crystal, symmetry, case, functional, remark, ¹⁷O HFC principal value A_ii (lowest in magnitude) [MHz], ¹⁷O A-tensor eigenvalue of intermediate magnitude [MHz], ¹⁷O principal hyperfine coupling constant (largest in magnitude) [MHz], core spin-polarisation contribution to A_iso(¹⁷O) [MHz]
polar orthorhombic hafnium dioxide, Pca2_1, "substitutional Ta impurity at the Hf site, charge -2, spin 1/2, about C1 symmetry, nucleus: O with 3 Hf at 2.05 to 2.49 Å and 1 Ta at 2.10 Å, 2.1 Å from the atom with the most spin", HSE, this charge is never the stable one; the electron may be partly the host's own, 3.82, 6.15, -9.27, 2.21
alpha-aluminium oxide, R-3c, "substitutional Ga impurity at the Al site paired with a substitutional Si impurity at the Al site, charge 0, spin 1/2, about C3 symmetry, nucleus: O with 1 Si at 1.81 Å and 2 Al at 1.83 to 1.88 Å, 2.36 Å from the atom with the most spin, mean of 3 alike", HSE, this charge is never the stable one, -40.6, -40.7, -55.8, 3.24
monoclinic gallia, -, "substitutional C impurity at the O site paired with a substitutional Ca impurity at the Ga site, charge 0, spin 1/2, on the O site with 3 Ga at a mean 1.91 Å and the Ga site with 6 O at a mean 2.00 Å, about C1 symmetry, nucleus: O with 3 Ga at 1.83 to 1.99 Å, 2.71 Å from the atom with the most spin", HSE, -, -18.5, -18.9, -33.0, 3.33
monoclinic zirconium oxide, -, "substitutional La impurity at the Zr site paired with a substitutional N impurity at the O site, charge -1, spin 1/2, on the O site with 4 Zr at a mean 2.21 Å, about C1 symmetry, nucleus: O with 3 Zr at 2.05 to 2.17 Å, 2.85 Å from the atom with the most spin", HSE, this charge is never the stable one, -2.14, -2.26, -16.4, 3.77